At the DD-PBE0 on HSE06 geometries level, the Mg_B defect in BN (F4̄3m) (charge state 0, total spin 1/2, approximate point group C3v) shows a sum of B atomic spin populations of -0.01 electrons, a sum of Mg atomic spin populations of 0.03 electrons and a sum of N atomic spin populations of 0.99 electrons.